Within Boltzmann equation in PET-MAD, on a structure that the potential relaxed and DFT didn't, AlVO4 (C2/m, No. 12) (temperature: 600) is found to have an off-diagonal share of the lattice thermal conductivity at 600 K in an MLIP-based BTE calculation of 14 %, a four-phonon scattering fraction for heat-carrying phonons at 600 K (BTE, MLIP) of 11 % and a phonon MFP at 50% of cumulative κL at 600 K from the Boltzmann transport equation with an MLIP of 15.5 nm.
CaBe2V2O8 (P-3) (temperature: 600) was studied in Boltzmann equation in PET-MAD, on a structure that the potential relaxed and DFT didn't, where its off-diagonal share of the lattice thermal conductivity at 600 K in an MLIP-based BTE calculation equals 11 %, its four-phonon scattering fraction for heat-carrying phonons at 600 K (BTE, MLIP) equals 12 % and its phonon MFP at 50% of cumulative κL at 600 K from the Boltzmann transport equation with an MLIP equals 10.6 nm.
Within Boltzmann equation in PET-MAD, on a structure that the potential relaxed and DFT didn't, CaTiO3 (R3c, No. 161) (temperature: 600) is found to have an off-diagonal share of the lattice thermal conductivity at 600 K in an MLIP-based BTE calculation of 35 %, a four-phonon scattering fraction for heat-carrying phonons at 600 K (BTE, MLIP) of 13 % and a phonon MFP at 50% of cumulative κL at 600 K from the Boltzmann transport equation with an MLIP of 2.5 nm.
fergusonite YNbO4 (temperature: 600) was studied in Boltzmann equation in PET-MAD, on a structure that the potential relaxed and DFT didn't, where its off-diagonal share of the lattice thermal conductivity at 600 K in an MLIP-based BTE calculation equals 25 %, its four-phonon scattering fraction for heat-carrying phonons at 600 K (BTE, MLIP) equals 13 % and its phonon MFP at 50% of cumulative κL at 600 K from the Boltzmann transport equation with an MLIP equals 4.8 nm.